Task: estimate the DFT-PBEsol result for a (10-10) film of RuZn2Si (about 10 Å thick (on the ordered crystal's own axes), with Fe for the outermost Ru).
Answer: N(E) within ~0.2 eV of E_F 0.479 states/eV per atom, degree of spin polarisation around E_F -26.42 % and maximum site-projected spin moment 1.542 μ_B

Q: What does AK13 give for a neutral vacancy on the O sublattice (site 4 of 4) in monoclinic lithium yttrium tungstate (P2/c) (48-site supercell)?
A: The calculated largest spacing between adjacent energy levels near the Fermi level is 2.790 eV and the calculated HOMO-LUMO gap is 1.292 eV.

Q: What does DFT-PBEsol give for hexagonal Ca1 Pd2 Sn1 (P6₃/mmc)?
A: The calculated band gap is 0.00 eV.

Task: estimate the hybrid DFT (HSE06) result for neutral antisite As on the Sb sublattice in a sheet of As1 O3 Sb1 (30-site supercell) (remark: doubtful).
Answer: ionization energy 6.74 eV